## Hf-Ti-Zn-Al compound HfTi2Zn2Al2 (space group Cm), ordered Cm structure with 70% unlike-atom pairs
HSE06 results
remark: doubtful: it includes the strain energy of another functional's geometry
energy relative to the ordered Cmmm structure: -3.397 meV per atom

## MgCd3O4 (magnesium cadmium oxide) (space group Cmmm), chemically ordered, Imma
PBEsol+D3(BJ) results
remark: doubtful: it includes the strain energy of another functional's geometry
energy relative to the ordered Cmmm structure: -0.004 meV per atom